compound & space group & method & remark & electron band mass [mₑ] \\
\hline
Ca1 O4 Zn3 & R3m, No. 160 & r2SCAN & - & 0.25 \\
Ba1 Nb1 O6 Ta1 & Cm, No. 8 & PBEsol & - & 1.20 \\
Ag3 Rb3 Sb2 & R-3m, No. 166 & r2SCAN & - & 0.34 \\
Ca1 S1 Se1 Zn1 & Pmm2, No. 25 & PBEsol & - & 0.22 \\
Cd1 Mg1 S2 Se1 Sn1 & Cm, No. 8 & mBEEF & doubtful & 0.28 \\
Hf2 O7 Sc2 & C2/m, No. 12 & r2SCAN & doubtful & 1.96 \\
Rb1 S2 Tl1 & P-6m2, No. 187 & r2SCAN & - & 0.34 \\
Ag3 Cs4 Cu1 Po4 & I-42m, No. 121 & r2SCAN+D3(BJ)-ATM & - & 0.13 \\
F6 Fr2 Na1 Tl1 & Fm-3m, No. 225 & mTASK & - & 1.29 \\
ordered MgSn$_{0.5}$Ge$_{0.5}$N$_{2}$ & Pc, No. 7 & PBEsol & - & 0.20 \\
RbBa2AgBr6 & R3 & PBEsol & - & 0.39 \\
Au2CaSnSe2Te2 & C2 & r2SCAN & doubtful & 0.65 \\
Ag2 Br3 Cl2 Cs3 & I4/mmm, No. 139 & PBEsol & - & 0.36 \\
Cu3 Li1 O2 & P2, No. 3 & PBEsol+D3 & - & 0.99 \\
CsRb2InBr4 & P2/m & r2SCAN+rVV10 & - & 0.63 \\
InB4PSbAs3 & P1 & r2SCAN & - & 0.33 \\
Cd4 Pb1 S5 & R3m, No. 160 & TASK & doubtful & 0.38 \\
Li2TiF6 & Fm-3m & r2SCAN & doubtful & 6.49 \\
ordered CdBeS$_{0.5}$Te$_{1.5}$ & P3m1, No. 156 & r2SCAN & - & 0.22 \\
NiGeO3 & R-3 & TASK & - & 1.83 \\
Br2 Cl4 In1 Sr2 Tl1 & P1, No. 1 & PBEsol & doubtful & 0.90 \\
Al1 Cu1 O8 W2 & C2/c, No. 15 & PBEsol & - & 1.51 \\
In1 S6 Sc3 Tl2 & C2/m, No. 12 & r2SCAN & doubtful & 0.83 \\
Al1 N5 Sc2 Y2 & Immm, No. 71 & PBEsol & doubtful: the gap is so narrow that the bands may be inverted & 0.26 \\